{"formula": "C1 Zr1", "sg": "P6_3mc", "case": "-1% biaxial strain in the (0001) plane", "xc": "PET-MAD-S 1.6 (machine-learned potential)", "energy relative to the unstrained cell [meV/atom]": 1.654, "mean in-plane stress, positive in tension [GPa]": -1.684}
{"formula": "Co2 Fe3 Ni1", "sg": "P4/mmm", "case": "+3.6% shear strain between [100] and [001]", "xc": "EAM (force field)", "energy relative to the unstrained cell [meV/atom]": 5.566, "shear stress [GPa]": 4.334}
{"formula": "As1 Ga1 In3 Sb3", "sg": "Pmm2", "case": "+5.4% shear strain between [100] and [010]", "xc": "r2SCAN", "energy relative to the unstrained cell [meV/atom]": 4.850, "shear stress [GPa]": 0.932}
{"formula": "Cu2O", "sg": "Pn-3m", "case": "+4.5% shear strain between [001] and [110]", "xc": "revPBE", "energy relative to the unstrained cell [meV/atom]": 0.306, "shear stress [GPa]": 0.077}
{"formula": "tetragonal PbTiO3", "sg": "P4mm", "case": "+1.5% uniaxial strain along [100]", "xc": "PET-OMAD-S (machine-learned potential)", "energy relative to the unstrained cell [meV/atom]": 1.023, "uniaxial stress, positive in tension [GPa]": 1.936}
{"formula": "1T-HfSe2", "sg": "P-3m1", "case": "+1.5% shear strain between [11-20] and [0001]", "xc": "PET-MAD-S 1.6+D3(BJ) (machine-learned potential)", "energy relative to the unstrained cell [meV/atom]": 0.197, "shear stress [GPa]": 0.157}
{"formula": "K1 Li1 Te1", "sg": "P4/nmm", "case": "+1.5% biaxial strain in the (001) plane", "xc": "r²SCAN+D3(BJ)", "energy relative to the unstrained cell [meV/atom]": 1.598, "mean in-plane stress, positive in tension [GPa]": 0.588}
{"formula": "S3 Se3 Sn8 Te2", "sg": "Pm", "case": "+1.5% uniaxial strain along [100]", "xc": "rev-vdW-DF2", "energy relative to the unstrained cell [meV/atom]": 0.385, "uniaxial stress, positive in tension [GPa]": 0.316}
{"formula": "ordered Hf0.5Zr0.5O2", "sg": "P-4m2", "case": "+2.4% biaxial strain in the (001) plane, other dimensions held", "xc": "PBEsol", "energy relative to the unstrained cell [meV/atom]": 22.32, "mean in-plane stress, positive in tension [GPa]": 13.45}
{"formula": "zinc blende AlAs", "case": "+1.5% uniaxial strain along [111], other dimensions held", "xc": "GFN1-xTB (tight binding)", "energy relative to the unstrained cell [meV/atom]": 1.696, "uniaxial stress, positive in tension [GPa]": 1.678}
{"formula": "Al2 Ga4 P5 Sb1", "sg": "Cm", "case": "+1.6% biaxial strain in the (010) plane, other dimensions held", "xc": "MACE-MPA-0 (machine-learned potential)", "energy relative to the unstrained cell [meV/atom]": 6.441, "mean in-plane stress, positive in tension [GPa]": 2.816}
{"formula": "corundum-type Ti2O3", "sg": "R-3c", "case": "+1.5% uniaxial strain along [0001]", "xc": "MACE-MPA-0 (machine-learned potential)", "energy relative to the unstrained cell [meV/atom]": 1.021, "uniaxial stress, positive in tension [GPa]": 2.130}
{"formula": "C16 Zr2Ni", "case": "-0.8% biaxial strain in the (001) plane", "xc": "MACE-MPA-0 (machine-learned potential)", "energy relative to the unstrained cell [meV/atom]": 1.417, "mean in-plane stress, positive in tension [GPa]": -1.513}
{"formula": "cubic perovskite BaTiO3", "case": "+1.6% biaxial strain in the (001) plane, other dimensions held", "xc": "MACE-MPA-0 (machine-learned potential)", "energy relative to the unstrained cell [meV/atom]": 7.913, "mean in-plane stress, positive in tension [GPa]": 5.774}
{"formula": "Ba2 Ca2 Cu3 Hg1 O8", "sg": "P4/mmm", "case": "+1% biaxial strain in the (001) plane", "xc": "PBE", "energy relative to the unstrained cell [meV/atom]": 2.213, "mean in-plane stress, positive in tension [GPa]": 2.483}
{"formula": "Co3 Fe2 Ni2", "sg": "I4mm", "case": "+2.4% uniaxial strain along [110]", "xc": "PET-OMat-S (machine-learned potential)", "energy relative to the unstrained cell [meV/atom]": 1.466, "uniaxial stress, positive in tension [GPa]": 1.859}